## SnSi2N4 (space group P21/m), (010) surface, 7.6 Å film
rSCAN results
remark: doubtful: it includes the strain energy of another functional's geometry
γ_surf: 2.15 J/m²

## BiSbSe2Te (space group R3m, #160)
TPSS results
hole eff. mass (directional harmonic avg.): 0.133 m_0

## ZrSSe (space group P3m1, #156), sheet, 2 layers
HSE06@PBE results
remark: doubtful
valence band maximum below the vacuum level: 6.29 eV

## Al4Sb3As (space group P-43m)
r2SCAN meta-GGA results
average electron effective mass: 0.18 m_0

## Al3PAs2(100) (space group I-4m2, #119), 6.0 Å film
revPBE results
valence band maximum below the vacuum level: 5.34 eV

## Ni3Pt3Fe2 (space group P4mm, #99), Au replacing Ni (next to 4 Fe, 6 Ni and 2 Pt), 8.33% Au
DFT (PBEsol) results
unit-cell parameter a: 3.757 Å
lattice constant c: 7.255 Å
average bond length at the dopant site (12 nearest neighbors): 2.644 Å
relative change in volume per atom: 1.802 %

## PtPdSi2 (space group Pmn21)
SCAN results
DOS near E_F (about ±0.4 eV): 0.257 states/eV per atom

## zinc tungstate(001) (space group P2/c, #13), 7.4 Å film
DFT-LDA results
computed band gap E_g: 2.02 eV

## Pb2ZrGeO6 (space group I4mm), N substituting for O (site 3 of 3), 8.33% N
DFT-LDA results
cell spin magnetic moment: 0.905 Bohr magnetons
maximum site-projected spin moment: 0.465 Bohr magnetons

## β-silicon nitride(0001) (space group P6_3/m, #176), 4.4 Å film
PBE+D3(BJ) results
remark: doubtful: it includes the strain energy of another functional's geometry
γ_surf: 3.13 J/m²
measured: Si3N4 (phase not stated): mean surface energy = 1.8 J/m² (clean powder)

## tungsten, (110) film, about 9 Å thick, with Mo for the outermost W
DFT (PBEsol) results
average nearest-neighbor distance: 2.652 Å
vertical height h between the lowest and highest atoms: 6.508 Å
nearest-neighbour separation between a substitutional atom and the host film: 2.652 Å

## Al2In2SeS5 (space group C2, #5)
PET-MAD-S 1.6 (machine-learned potential) results
enthalpy of formation: -0.92 eV atom⁻¹

## Ge3Si (space group P63mc), Sb substituting for Si, 1 in 8
PET-OMAD-S (machine-learned potential) results
substitution energy E_sub: 0.65 eV

## cubic TiS2 (space group Fd-3m), (001) surface, 7.2 Å film
DFT (PBE) results
workfunction: 5.73 eV

## rhodium ditelluride (space group Pa-3, #205), As replacing Te, 1 in 16
AM05 results
remark: doubtful: it includes the strain energy of another functional's geometry
substitution energy E_sub: -0.04 eV

## Au2Ge2Te5 (space group P-3m1), (11-20) surface, 4.2 Å film
DFT (PBE) results
remark: doubtful
DOS near E_F (about ±0.2 eV): 0.657 states/eV per atom